| compound | symmetry | case | theory | remark | result | expt. |
|---|---|---|---|---|---|---|
| 3C-SiC | F-43m | (110) surface, 4.6 Å film, hydrogen-capped | PET-MAD-S 1.6+D3(BJ) (machine-learned potential) | - | surface formation energy with respect to the bulk and H$_{2}$ molecules 0.262 J/m² | - |
| InAl4 | I4/mmm | - | GGA-PBE | - | bulk modulus B$_{0}$ 61 GPa | - |
| K$_{4}$SeTe | R$\bar{3}$m | (11$\bar{2}$0) facet, thickness t = 11.1 Å | GGA-PBE | doubtful: it includes the strain energy of another functional's geometry | surface energy per unit area 0.22 J/m² | - |
| Sn$_{3}$Si$_{3}$CGe$_{5}$ | P3m1 | Sb$_{Ge}$ center (site 3 of 5), 1 in every 15 substituted | GGA-PBEsol | - | lattice parameter a 4.015 Å; unit-cell edge length c 19.82 Å; ⟨d⟩ from the doped site to its 4 NNs 2.666 Å; relative variation of the volume per atom 1.646 % | - |
| GdYSb$_{2}$ | R$\bar{3}$m | Zr$_{Gd}$ center, 1 in every 7 substituted | PET-OMat-S (machine-learned potential) | - | ΔE$_{sub}$ 1.17 eV | - |
| CaMg$_{2}$Sb$_{2}$ | P$\bar{3}$m1 | (10$\bar{1}$1) facet, thickness t = 17.7 Å | HSE06 | - | calculated band gap E$_{g}$ 1.51 eV | - |
| Hf$_{2}$Ga | I4/mcm | (101) facet, thickness t = 4.2 Å | PET-OMat-S (machine-learned potential) | - | surface energy per unit area 1.74 J/m² | - |
| SnSb (tin antimonide) | - | film with its surfaces parallel to the (100) planes, ca. 9 Å thick, outermost tin exchanged for lead | GGA-PBE | - | average nearest-neighbor distance 3.060 Å; thickness t measured between outermost atomic centres 6.206 Å; substituent–host nearest-neighbor distance in the film 3.129 Å | - |
| V$_{3}$B$_{4}$ | Immm | - | LDA | doubtful: it includes the strain energy of another functional's geometry | formation energy from the elements -0.88 eV atom⁻¹ | formation enthalpy = -486.6 kJ/mol (298 K) |
| CaTiO2Te | P3m1 | (11-20) surface, 7.3 Å film | GGA-PBE | - | surface energy per unit area 0.23 J/m² | - |
| wurtzite gallium nitride | P6$_{3}$mc | - | r²SCAN | - | calculated largest energy gap near the Fermi level 2.348 eV; calculated gap between the highest occupied and lowest unoccupied levels 2.348 eV | band gap = 3.42 eV (wurtzite) |
| AgO (silver(II) oxide) | P4$_{2}$/mmc | (101) facet, thickness t = 11.1 Å | GGA-PBE | - | density of states within about 0.2 eV of the Fermi energy 0.488 states/eV per atom | - |
| BaLiTeF | P4/nmm | (100) facet, thickness t = 4.5 Å | PBE0@PBE | - | calculated direct band gap 3.653 eV | - |
| Ba$_{2}$FeTaO$_{6}$ (barium iron tantalate) | P4/mmm | N$_{O}$ center (next to 1 Fe and 1 Ta), 8.33% N doping | BLYP | - | density of states within about 0.4 eV of the Fermi energy 0.177 states/eV per atom; spin polarization near the Fermi level -78.80 %; total magnetic moment per cell 6.997 μ_B; largest local spin magnetic moment μ$_{spin}$ 3.607 μ_B | - |
| MnBi (manganese bismuth) | P6$_{3}$/mmc | (10$\bar{1}$0) facet, thickness t = 3.7 Å | GGA-PBE | - | total magnetic moment per atom 1.80 μ_B/atom | - |
| Al2PSb | P-4m2 | - | GGA-PBEsol | - | lattice parameter a 4.105 Å; unit-cell edge length c 5.828 Å; density 3.494 g/cc; average nearest-neighbor distance 2.473 Å; average nearest-neighbor distance around P (CN = 4) 2.425 Å | - |
| Sn2GeZnO4 | Pm | - | HSE06@PBE | - | calculated direct band gap 2.564 eV | - |
| FeCl$_{3}$ (ferric chloride) | - | 2D sheet | r²SCAN | not the ground state | total magnetic moment per atom 1.25 μ_B/atom | - |
| Zn2STe | R3m | Cl substituting for S, 1 in 7 | SevenNet-l3i5 (machine-learned potential) | - | ΔE$_{sub}$ -0.06 eV | - |
| rocksalt magnesium selenide | Fm$\bar{3}$m | (110) facet, thickness t = 9.7 Å | vdW-DF | - | IP 4.78 eV | - |
| SnGeSb$_{2}$ | I$\bar{4}$2d | - | r²SCAN | doubtful: the k-mesh, or the interpolation on it, may be too coarse | density of states within about 0.4 eV of the Fermi energy 0.481 states/eV per atom | - |
| TiWBSe | P$\bar{6}$m2 | - | GGA-PBEsol | - | lattice parameter a 3.291 Å; unit-cell edge length c 11.66 Å | - |
| rhombohedral antimony triiodide | - | Ge$_{Sb}$ center, -0.5% biaxial strain in the (0001) plane, 1/8 doping | PBEsol+D3 | - | total magnetic moment per cell 0.956 μ_B; largest local spin magnetic moment μ$_{spin}$ 0.124 μ_B | - |
| antifluorite lithium selenide | - | I$_{Se}$ center, 1 in every 16 substituted | r²SCAN | doubtful | total magnetic moment per cell 0.109 μ_B; largest local spin magnetic moment μ$_{spin}$ 0.001 μ_B | - |